Task: estimate the DFT (PBEsol) result for IrCo₃Ni (Imm2) (ε_biax = -2% in the (010) plane).
Answer: lattice constant a 2.502 Å, length of lattice vector b 3.579 Å, lattice parameter c 12.22 Å, volumetric mass density 12.97 g/cc, nearest-neighbor distance averaged over all atoms 2.377 Å and min. Ni–1NN distance 2.339 Å